[MACE-MPA-0 (machine-learned potential)] CaNi4Sb2 (100) surface (space group #136), film 7.5 angstroms in thickness: surface energy = 0.82 J/m2